Calculated properties

crystal  symmetry  system  functional  result  experiment
orthorhombic Cu$_2$AsF  Cmcm, no. 63  -  r²SCAN+rVV10  ΔH$_f$ -0.48 eV per atom  -
cubic MgTi$_3$O$_6$  Ia$\bar{3}$, no. 206  double counting: following, bands: r2scan, kelvin: 600  r²SCAN+DMFT at 600 K, paramagnetic  paramagnetic DMFT band gap 0.0 eV  -
orthorhombic FeCo$_2$Rh$_3$  Cmmm, no. 65  -  r2SCAN  magnetization M 1.81 μB/atom  -
zincblende lithium bromide  -  -  r²SCAN+rVV10  ρ 2.95 g/cm3; E$_{hull}$ (compound itself excluded from the hull) 16 meV/atom; crystal binding energy relative to isolated atoms 3.27 eV per atom  LiBr (rock salt, Fm-3m): cohesive energy 3.1 eV per atom; LiBr (rock-salt, Fm-3m): density 3.46 g/cm³